First-principles data

Calculations on iridium at a substitutional site (Ir_Al) in Al in #225 with DFT-r2SCAN (remark: not checked against measurements) yield a solution energy of Ir relative to bulk Ir of -2.06 eV.
Calculations on a Zn atom (bonded to 3 O and 1 H; to 4 O without the defect; 1.66 Å from the defect) at an O vacancy holding one H (charge -1; as H on metal; the missing O was bonded to 1 In, 1 Ga and 2 Zn; nearest metals Zn at 1.8 Å, Zn at 1.9 Å, Ga at 2.1 Å, In at 2.4 Å and In at 3.4 Å) in a-InGaZnO (In:Ga:Zn = 2:3:1) with DFT-r2SCAN (remark: not checked against measurements; a learned potential made the glass; metals trap two of the electrons, and in HSE06 such forms are almost never as stable as charge +1; without the cell's charged background, about 0.2 eV higher per unit of positive charge; with the core hole its sign may differ) yield an initial-state zinc 1s core-electron binding energy minus its mean value in the film without defects of 0.62 eV and a Zn 1s binding energy shift in the initial-state approximation, relative to the same atom without the defect of 0.76 eV.
Calculations on C on Al's site next to Zr on Al's site in α-Al2O3 in R-3c (charge -1, spin 1/2, about C1 symmetry, nucleus: O with 1 C at 1.28 Å and 3 Al at 1.90 to 2.23 Å, 1.28 Å from the atom with the most spin) with r²SCAN on HSE06 geometries (remark: this charge is never the stable one; the sign means little, as η is near 1) yield an e²qQ/h for ¹⁷O of -4.16 MHz.
With DFT-HSE06, we obtain for the tantalum-lutetium pair (Ta_Hf–Lu_Hf) in baddeleyite-type HfO2 (charge +1, spin 1/2, about C1 symmetry, nucleus: Hf with 7 O at 2.03 to 2.29 Å, 2.14 Å from the atom with the most spin) (remark: the isotropic part lacks core polarization) a smallest-magnitude principal value of the ¹⁷⁷Hf hyperfine tensor of -16.9 MHz, a ¹⁷⁷Hf principal hyperfine coupling constant (middle by magnitude) of -17.9 MHz and a largest-magnitude principal value of the ¹⁷⁷Hf hyperfine tensor of -19.8 MHz.
With PBEsol on HSE06 geometries, we obtain for Li on Al's site in wurtzite AlN in P63mc (charge 0, spin 1, about Cs symmetry, nucleus: Al with 4 N at 1.87 to 1.89 Å, 1.89 Å from the atom with the most spin, mean of 2 alike) (remark: the isotropic part lacks core polarization) an isotropic hyperfine parameter a for ²⁷Al of -10.7 MHz and a ²⁷Al dipolar hyperfine coupling b (A_∥ = a_iso + 2b) of 0.43 MHz.
Calculations on the aqueous cleavage of the Hf-N bond of Hf(OH)3-NHHf(OH)3 (a cluster model of the oxidised surface of a nitride of Hf) by F⁻ (3 further explicit waters, etchant at 1 mol/L, a path on which the metal first binds the new group) with r²SCAN-D4/SMD//B3LYP-D4 (remark: this method missed its lab check; the metal has fewer neighbors than in many solids, so may react far more easily than its film; the metal may hold too few waters; ωB97M-V's barriers on metals are below measured ones; forms with a further bridge, which can be much lower, were left out) yield a Gibbs free energy barrier at 25 °C (largest rise from the reactants or any preceding minimum) of 58.0 kJ mol⁻¹ and a common logarithm of the transition-state theory (TST) rate per bond per second in 1 molar etchant at 25 °C of 2.6.
With PBE0-D3(BJ) on r²SCAN+rVV10 geometries, we obtain for the reaction Si-O + HCl → Si-Cl + H-O of one molecule with one Si-O bond in bond-switch-generated a-SiO2 of normal density (one representative site, d(Si–O) = 1.61 Å, ∠Si–O–Si = 146°, attacked Si bound to 4 O, leaving O to 2 Si) (remark: the glass is a bond-switching model; the attacked bond doesn't fully break) a calculated gamma-point energy gap of the simulation cell at the TS geometry of 7.23 eV and a calculated Γ-point band gap of the product supercell of 7.52 eV.
With DD-PBE0 on HSE06 geometries, we obtain for the yttrium-niobium pair (Y_Zr–Nb_Zr) in m-ZrO2 (charge +1, spin 1/2, about C1 symmetry, nucleus: Zr with 7 O at 2.03 to 2.34 Å, 2.17 Å from the atom with the most spin) (remark: the isotropic part lacks core polarization) an anisotropic component (A∥ − A_iso)/2 of the ⁹¹Zr hyperfine tensor of 0.58 MHz.
With DFT-r2SCAN, we obtain for an O atom (bonded to 1 In and 3 Zn; 3.39 Å from the defect) at an O vacancy with one H 2.3 Å away (charge -1; as H on metal; the missing O was bonded to 1 In and 4 Zn; the metals nearest to the vacant site are Zn at 1.5 Å, Zn at 1.7 Å, Zn at 2.0 Å, Zn at 2.4 Å and In at 2.4 Å) in a-In-Zn-O (cation ratio In:Zn = 1:5) (remark: such values missed their lab check; a learned potential made the glass; it may ionize in a larger cell; metals trap two of the electrons, and in HSE06 such forms are almost never as stable as charge +1) a C_Q(¹⁷O) of 2.05 MHz and a quadrupolar asymmetry of 0.49.
With DFT-r2SCAN, we obtain for a Zn atom (with a share of the trapped electrons; neighbours O at 1.91 and 1.93 Å; nearest metal In at 2.61 Å; 1.48 Å from the defect) at an O vacancy with one H 3.6 Å away (charge -1; as H on metal; the missing O was bonded to 2 In and 1 Ga; the metals nearest to the vacant site are Zn at 1.5 Å, In at 1.9 Å, Zn at 2.1 Å, Zn at 2.6 Å and Ga at 3.0 Å) in a-InGaZnO4 cooled at a rate of 270 × 10¹² K/s (remark: not checked against measurements; a learned potential made the glass; metals trap two of the electrons, and in HSE06 such forms are almost never as stable as charge +1; includes a lasting rearrangement of the glass; without the cell's charged background, about 0.2 eV higher per unit of positive charge; with the core hole its sign may differ) an initial-state zinc 1s core-electron binding energy minus its mean value in the film without defects of 1.13 eV and a Zn 1s binding energy shift in the initial-state approximation, relative to the same atom without the defect of 1.07 eV.
Calculations on the hydrogen-aluminum pair (H_i–Al_Ga) in hexagonal GaN (overall spin moment 1 μB when the defect charge is 0, 0 μB when it is -1) with HISS + one-dimensional multiphonon theory with HSE06 coupling (remark: one charge is never the lowest (negative U); the pair isn't bound at some charges; other routes probably dominate; such values missed their lab check badly, and real capture can be far faster) yield a hole capture cross section by direct multiphonon emission at 300 K for the defect in charge state -1 of 2.7e-18 cm².
Calculations on Si migration toward the Al/Ni-terminated (110) face of NiAl from just beneath it (1.4 Si nm⁻², emergence from the most stable subsurface site (2.15–4.3 Å deep) to the most stable surface site) with r²SCAN+rVV10 on rescaled rev-vdW-DF2 geometries (remark: not checked against measurements; metastable, as a structure with a displaced host atom lies over 1 eV lower; not the effective barrier, as the route passes a lower minimum that would trap the atom) yield an energy of the saddle point relative to the starting site, without zero-point energy of 0.08 eV.
With DFT-HSE06, we obtain for Fe on Hf's site in HfZrO4 in Pc (polar orthorhombic phase, Hf and Zr in alternate (001) planes, charge +1, spin 5/2, about C1 symmetry, nucleus: O with 1 Fe at 2.07 Å, 1 Hf at 2.09 Å and 2 Zr at 2.11 to 2.25 Å, 2.07 Å from the atom with the most spin) (remark: a lower, rearranged state exists) an isotropic ¹⁷O hyperfine constant A_iso of -11.8 MHz, an anisotropic ¹⁷O hyperfine coupling constant b (A∥ = a + 2b) of -4.40 MHz, an e²qQ/h for ¹⁷O of -1.32 MHz, a η_EFG of 0.51, a net unpaired spin inside the atomic Voronoi polyhedron of 0.128 electrons and an atomic s spin population ρ_s (PAW sphere) of 0.008 electrons.
Calculations on the reactant complex of the gas-phase reaction HfCpCl3 + Si(OH)3(Si(OH)3) → Hf(Si(OH)3)Cl3 + Si(OH)3(cyclo[CHCHCHCHCH]) (singlet; second reactant: a molecular model of an oxygen vacancy, which is an Si-Si bond; surface modeled: silica) with PW6B95-D3(BJ)//ωB97X-D3(BJ) (remark: not checked against measurements) yield a H(298 K) − ΣH(free reactants, 298 K) of -109.7 kJ mol⁻¹.
With PBEsol on rescaled r²SCAN geometries, we obtain for a freestanding (111) thin film (t = 0.69 nm) of Al2Au in #225 (atomic layers: 6, termination: Al on Au (both surfaces), as-cut outer layer spacing: 0.87 Å) a density of states at the Fermi level of 0.645 states/(eV atom).
Calculations on the nickel interstitial (Ni_i) in cubic BAs in #216 (charge-neutral) with HSE06 (partly with r²SCAN force constants) + T-matrix (remark: not checked against measurements) yield a lowest resonance frequency of phonon scattering from scattering phase shifts, sharp and broad resonances alike of 2.1 THz.